When MgPb2S2Se [Imm2] (+1% biaxial strain in the (100) plane) is calculated with optB86b-vdW, the electron band mass is 0.24 m0.